tetragonal La3Ga (I4/mmm) was studied in AM05, where its volume equals 28.1 Å³ per atom.
Within r²SCAN, ilmenite-type ZnGeO3 (R-3) (+1.5% biaxial strain in the (11-20) plane) is found to have a volume of 10.1 Å³ per atom.
trigonal MgLaCuP2 (P3m1) was studied in HSE06, where its volume equals 20.7 Å³ per atom.
Within LDA, Rb2SCl4IBr (I4mm) (remark: doubtful: it relaxed to a cell whose proportions differ from the given one's by over 8%) is found to have a volume of 26.7 Å³ per atom.